Within HSE06, the (10-10) surface of Ga2AlSb3 (space group P63mc) (7.5 Å film) is found to have a mean distance to the nearest neighbour of 2.619 Å, a distance between the film's outermost nuclei of 5.642 Å and a shortest distance between two atoms of 2.574 Å. Mg2HgS3 (space group Fdd2) was studied in HSE06, where its theoretical band gap equals 2.75 eV. The (11-20) surface of PbGeTeO6 (space group P312) (7.7 Å film) was studied in r2SCAN, where its surface energy equals 1.05 J/m2. Within PBEsol, CuAl2-type iron distannide (remark: not the ground state) is found to have a net moment of 0.45 μB/atom. Bi substituting for Ta in L12 TaCo3 (space group Pm-3m) (1 in 8) was studied in LDA, where its density of states within about 0.4 eV of the Fermi level equals 1.187 states/eV per atom. The (10-10) surface of α-copper gallium oxide (6.9 Å thin film) was studied in HISS+SOC (remark: doubtful), where its work function equals 5.91 eV. Within HSE06, neutral Na on the Zn site in ZnNaSeH (space group R-3m, #166) (periodic cell with 32 atoms) is found to have a theoretical widest gap near the Fermi level of 3.282 eV and a theoretical gap between filled and empty levels of 0.000 eV. Within PBEsol, the (010) surface of CuInGa3 (space group P21/m) (7.8 Å film) is found to have a density of states within about 0.2 eV of the Fermi level of 0.379 states/eV per atom. Within HSE06, the (001) surface of PbSnSe2 (space group Cmmm) (15.1 Å film) (remark: doubtful: it includes the strain energy of another functional's geometry) is found to have a surface energy of 0.17 J/m2. A neutral Ga vacancy (site 3 of 3) in Ga6Al2As7Sb (space group Pmm2) (32-atom cell, from the pure elements) was studied in r2SCAN, where its defect formation energy equals 3.33 eV. LaH₂I (space group P-3m1, #164) was studied in r2SCAN+D3(BJ), where its hole mass (harmonic mean over directions) equals 1.478 m_e. S at the N position (site 1 of 4) in Zr₇HfN₈ (space group P-6m2, #187) (S doping level: 12.5%) was studied in HSE06, where its density of states within about 0.4 eV of the Fermi level equals 0.238 states/eV per atom. Within PBEsol, Ru at the Bi position (6-fold site) in bismuth tetroxide (BiO₂) (space group P-1, #2) (substitution level 1/12) is found to have a net spin moment of the cell of 3 μB and a largest spin moment on one atom of 1.426 μB. Within PBEsol, a neutral vacancy on the Ga sublattice (9-fold site) in Ga₅RhZr₃ (space group P31m, #157) (periodic cell with 27 atoms) is found to have a density of states within about 0.4 eV of the Fermi level of 0.406 states/eV per atom. Within vdW-DF, the (110) surface of Sn₂CaS₅ (space group P-1, #2) (7.7 Å thin film) (remark: doubtful: it includes the strain energy of another functional's geometry) is found to have a surface energy of 0.22 J/m2. Within r2SCAN, a neutral Ag-on-V antisite in AgCu2VSe4 (space group P-42m) (32-atom cell, from the pure elements) is found to have a defect formation energy of 4.91 eV. Sb substituting for Te in RbScTe2 (space group R-3m) (1 in 14) was studied in r2SCAN+D3(BJ)-ATM (remark: doubtful: the k-mesh, or the interpolation on it, may be too coarse), where its substitution energy equals 2.13 eV. Within r2SCAN, neutral Mo on the W site (next to 12 Co, 1 Mo and 3 W) in Co₈MoW₂Nb (space group P3m1, #156) (periodic cell with 36 atoms) (remark: doubtful: a missing or small moment may come from starting with too little spin, or none) is found to have a density of states within about 0.4 eV of the Fermi level of 1.413 states/eV per atom. Within vdW-DF2, Sn₄NiSb₅ (space group Fmmm, #69) is found to have a density of states within about 0.4 eV of the Fermi level of 0.570 states/eV per atom. A neutral vacancy on the Co sublattice in Al₄Co₂Rh (space group R-3m, #166) (pure-element reservoirs, 28-atom supercell) was studied in r2SCAN+rVV10, where its defect formation energy equals 0.52 eV. Within HSE06, a neutral Nb-on-In antisite in NbIn (space group I4/mmm) (24-atom cell, Nb-rich) (remark: doubtful: it includes the strain energy of another functional's geometry) is found to have a defect formation energy of 0.89 eV. Pb₄Cs₄I₉Br₃ (space group Pm, #6) was studied in HSE06, where its theoretical band gap equals 3.25 eV. HfZrTi2O8 (space group P422) was studied in TPSS (remark: doubtful: it includes the strain energy of another functional's geometry), where its energy of mixing from HfTiO4 and ZrTiO4 in the P4/nbm structure equals -0.095 meV/atom. A neutral vacancy on the Zn sublattice (site 1 of 2) in AlZn₂Ba (space group R3m, #160) (pure-element reservoirs, 32-atom supercell) was studied in PBEsol, where its defect formation energy equals 0.80 eV. B at the S position (site 1 of 2) in Y₈CP₃S₄ (space group R-3m, #166) (substitution level 1/8) was studied in r2SCAN, where its lattice constant a equals 7.842 Å, its lattice constant c equals 19.24 Å, its mean distance from the doped site to its 6 nearest neighbours equals 2.743 Å and its change in volume per atom equals -0.093 %. A neutral vacancy on the S sublattice (site 1 of 7) in Sn₃ZrS₇Se (space group P1, #1) (pure-element reservoirs, 24-atom supercell) was studied in SCAN+rVV10 (remark: doubtful: it includes the strain energy of another functional's geometry), where its defect formation energy equals 1.74 eV. Within HISS, a (110) surface slab of magnesium metagermanate (MgGeO₃) (roughly 8 Å in thickness, outermost O sites occupied by S) is found to have an ionization energy of 7.05 eV. Within PBEsol, the (010) surface of Ge3Se2Te (space group P21/m) (8.1 Å film) is found to have an ionization energy of 4.69 eV. Within HSE06, Ti at the Nb position in NbAgCs₂Se₄ (space group Fddd, #70) (substitution level 1/4) is found to have a theoretical widest gap near the Fermi level of 2.270 eV, a theoretical gap between filled and empty levels of 0.204 eV and a largest spin moment on one atom of 0.137 μB. Within EV93, manganese aluminum (MnAl) (space group P4/mmm, #123) is found to have a density of states within about 0.4 eV of the Fermi level of 0.554 states/eV per atom, a spin polarisation near the Fermi level of -42.74 % and a largest spin moment on one atom of 2.391 μB. As measured, MnAl (τ, P4/mmm) has an ordered moment of 1.94 μB (for Mn). Within BLYP, NbMoW2 (space group Imm2) (remark: doubtful: it includes the strain energy of another functional's geometry) is found to have an energy of mixing from NbMo3 and NbW3 in the Immm structure of 10.09 meV/atom. Neutral Se on the Sn site (site 2 of 2) in Sn₂Pb₃SeTe₄ (space group Cm, #8) (pure-element reservoirs, 30-atom supercell) was studied in PBEsol, where its defect formation energy equals 1.59 eV.